Calculated properties

Task: estimate the r²SCAN result for Pt2ZnSi (P6_3/mmc, No. 194).
Answer: atomic volume 15.4 Å³ per atom

Task: estimate the r2SCAN+rVV10 result for the (010) surface of CaThSi3 (Cmmm) (another cut).
Answer: γ_surf 1.38 J m⁻²

Q: What does r2SCAN give for c-BN:Be ([Be] = 10^19.5 cm⁻³, growth temperature 1100 °C, anion share 1) (remark: an upper limit)?
A: The log10 of the compensating charge density in e/cm³ is 12.

Task: estimate the r2SCAN+rVV10 result for LaIrGe (I41md).
Answer: atomic volume 22.4 Å³ per atom

Q: What does LDA give for the NbC/AlN/GaN stack at −2.4% strain with a 10-ML-thick barrier and In in monolayer 3 of the channel (remark: planes in order from the GaN)?
A: The ns is 15.2 10¹²/cm², the average barrier height is 2.31 eV, the minimum rumpling of a nitride plane is 0.59 Å, the depth of the channel electron gas is 5.65 Å and the subband spacing is 1.20 eV.

Task: estimate the r²SCAN result for LiInO2 (R-3m).
Answer: ΔHf -1.94 eV per atom

Task: estimate the r2SCAN+rVV10 result for Sr3Sn4Se7 (P1, No. 1).
Answer: ΔHf -1.26 eV per atom

Task: estimate the HSE06 result for Na2BaCaAs2 (P4/nmm, No. 129).
Answer: theoretical smallest valence-to-conduction band separation at the same k-point 0.95 eV